Simulation summary

Within r²SCAN, Cu2CdSnS2Se2 in No. 5 is found to have an average distance between Cu and its 4 nearest neighbours of 2.369 Å.

Within HSE06, Sn5Ge4C3 in No. 156 is found to have a calculated band-gap energy of 0.00 eV.

CuHg2InSe4 in No. 121 was studied in PET-OMat-S (machine-learned potential) (remark: without LO-TO splitting), where its top zone-centre optical mode equals 184 cm⁻¹.

Mg6In2N in No. 225 was studied in HSE06 (remark: without LO-TO splitting), where its top zone-centre optical mode equals 433 cm⁻¹.

Within LDA, FeIrCu2 in No. 99 (remark: not the ground state) is found to have a magnetic moment per atom of 0.52 μ_B/atom.

MgCaO2 in R-3m (-0.8% biaxial strain in the (0001) plane) was studied in r²SCAN+D3(BJ), where its calculated band-gap energy equals 4.97 eV.

TiNH in No. 216 ([001], [110] shear strain component = +3%) was studied in HSE03, where its calculated band-gap energy equals 1.11 eV.

CuCd2InS4 in No. 121 was studied in SevenNet-0 (machine-learned potential), where its Hill shear modulus equals 16.87 GPa, its modulus of elasticity (Hill average) equals 45.80 GPa, its C11 equals 65.05 GPa, its C12 equals 46.76 GPa, its C13 equals 46.97 GPa and its C33 equals 70.19 GPa.

Within PBEsol, ordered Mg0.2Zn0.8S0.8Se0.2 in No. 160 (biaxially strained by +1% in the (0001) plane) (remark: without LO-TO splitting) is found to have a top zone-centre optical mode of 380 cm⁻¹.

BeZnTe2 in P3m1 was studied in PBEsol, where its harmonic mean of the directional hole effective masses equals 0.300 m₀, its Hill shear modulus equals 30.05 GPa, its modulus of elasticity (Hill average) equals 76.31 GPa, its C11 equals 96.12 GPa and its C12 equals 36.55 GPa.

Within HSE06, Zr4RhGe in No. 97 is found to have an average volume per atom of 19.7 Å3/atom.

Mg6SnAl in P4/mmm was studied in r²SCAN (remark: doubtful: the k-mesh, or the interpolation on it, may be too coarse), where its D(E) averaged from about 0.2 eV below to about 0.2 eV above E_F equals 0.395 states/eV per atom.